Relaxed structures from a DFT study of the reaction CH3OH* → CH3* + OH* on Ir(111) precovered with 9.7 O per nm²

They can include metastable forms and reference structures, such as a clean host or a free molecule. Learned potentials proposed many of the starting structures, and made any amorphous part.

A slab (Ir96O10), relaxed in rev-vdW-DF2 with the first 64 atoms held:
106
Lattice="10.9144 0 0 -5.4572 9.4522 0 0 0 27.5" pbc="T T F"
Ir 1.364 0.788 6
Ir 4.093 0.788 6
Ir 6.822 0.788 6
Ir 9.55 0.788 6
Ir 0 3.151 6
Ir 2.729 3.151 6
Ir 5.457 3.151 6
Ir 8.186 3.151 6
Ir -1.364 5.514 6
Ir 1.364 5.514 6
Ir 4.093 5.514 6
Ir 6.822 5.514 6
Ir -2.729 7.877 6
Ir 0 7.877 6
Ir 2.729 7.877 6
Ir 5.457 7.877 6
Ir 0 0 8.228
Ir 2.729 0 8.228
Ir 5.457 0 8.228
Ir 8.186 0 8.228
Ir -1.364 2.363 8.228
Ir 1.364 2.363 8.228
Ir 4.093 2.363 8.228
Ir 6.822 2.363 8.228
Ir -2.729 4.726 8.228
Ir 0 4.726 8.228
Ir 2.729 4.726 8.228
Ir 5.457 4.726 8.228
Ir -4.093 7.089 8.228
Ir -1.364 7.089 8.228
Ir 1.364 7.089 8.228
Ir 4.093 7.089 8.228
Ir 0 1.575 10.456
Ir 2.729 1.575 10.456
Ir 5.457 1.575 10.456
Ir 8.186 1.575 10.456
Ir -1.364 3.938 10.456
Ir 1.364 3.938 10.456
Ir 4.093 3.938 10.456
Ir 6.822 3.938 10.456
Ir -2.729 6.301 10.456
Ir 0 6.301 10.456
Ir 2.729 6.301 10.456
Ir 5.457 6.301 10.456
Ir -4.093 8.665 10.456
Ir -1.364 8.665 10.456
Ir 1.364 8.665 10.456
Ir 4.093 8.665 10.456
Ir 1.364 0.788 12.684
Ir 4.093 0.788 12.684
Ir 6.822 0.788 12.684
Ir 9.55 0.788 12.684
Ir 0 3.151 12.684
Ir 2.729 3.151 12.684
Ir 5.457 3.151 12.684
Ir 8.186 3.151 12.684
Ir -1.364 5.514 12.684
Ir 1.364 5.514 12.684
Ir 4.093 5.514 12.684
Ir 6.822 5.514 12.684
Ir -2.729 7.877 12.684
Ir 0 7.877 12.684
Ir 2.729 7.877 12.684
Ir 5.457 7.877 12.684
Ir 2.712 0.006 14.911
Ir 5.475 0.01 14.89
Ir 8.199 0.009 14.909
Ir 4.078 2.348 14.886
Ir -1.345 2.373 14.916
Ir 1.353 2.372 14.909
Ir 6.838 2.368 14.913
Ir 0.002 4.707 14.908
Ir 2.749 4.738 14.898
Ir 5.454 4.72 14.927
Ir 8.168 4.724 14.888
Ir -4.072 7.101 14.919
Ir -1.365 7.066 14.908
Ir 1.345 7.08 14.889
Ir 4.09 7.086 14.93
Ir 5.447 9.441 14.884
Ir 5.453 1.478 17.125
Ir 5.404 6.262 17.148
Ir -1.318 8.688 17.058
Ir 1.286 8.696 17.124
Ir 2.778 1.533 17.157
Ir 8.15 1.541 17.156
Ir 0.036 1.637 17.185
Ir -1.294 3.939 17.185
Ir 1.325 3.914 17.156
Ir 6.847 3.906 17.198
Ir 4.099 3.953 17.157
Ir 2.749 6.281 17.157
Ir -2.676 6.373 17.18
Ir -0.011 6.364 17.159
Ir -4.008 8.668 17.18
Ir 4.09 8.692 17.2
O 9.548 0.827 18.441
O 5.427 3.009 18.424
O 2.744 3.142 18.422
O 8.222 3.117 18.436
O 1.363 5.528 18.425
O 6.822 5.559 18.406
O 5.501 7.842 18.407
O 2.609 7.904 18.418
O 1.426 0.784 18.471
O -1.334 5.564 18.476
